Simulation summary

Task: estimate the r2SCAN+rVV10 result for Sc,V co-doped antipolar orthorhombic Pbca HfO2 with 3.12% Sc and 3.12% V on the cation sites (relaxed lattice parameters and positions (zero stress), one Hf30ScVO64 SQS, no configurational averaging).
Answer: mean qB(Sc) 2.14 e, mean qB(Hf) 2.73 e, mean qB(V) 2.34 e and mean qB(O) -1.35 e

Q: What does r2SCAN+rVV10 give for antipolar Pbca-HfO2 with 6.25% of the host cations replaced by scandium and 1.56% of the oxygen sites left vacant to compensate (in-plane lattice fixed to the polar phase's (001) plane at +1% biaxial strain, most stable orientation of this phase, one Hf30Sc2O63 special quasirandom structure)?
A: The mean qB(Sc) is 2.12 e, the mean qB(Hf) is 2.73 e and the mean qB(O) is -1.37 e.

Task: estimate the r2SCAN+rVV10 result for antipolar Pbca-Hf0.5Zr0.5O2 with 12.5% of the host cations replaced by scandium and 3.12% of the oxygen sites left vacant to compensate (in-plane lattice fixed to the polar phase's (111) plane at -2% biaxial strain, most stable orientation of this phase, one Hf14Zr14Sc4O62 special quasirandom structure).
Answer: mean qB(Sc) 2.12 e, mean qB(Hf) 2.72 e, mean qB(Zr) 2.68 e and mean qB(O) -1.35 e

Task: estimate the r2SCAN+rVV10 result for HfO2:(Sc,P) in the polar Pca2₁ phase, on 6.25% and 6.25% of cation sites respectively (relaxed lattice parameters and positions (zero stress), one Hf28Sc2P2O64 SQS, no configurational averaging).
Answer: mean qB(Sc) 2.13 e, mean qB(Hf) 2.73 e, mean qB(P) 3.79 e and mean qB(O) -1.38 e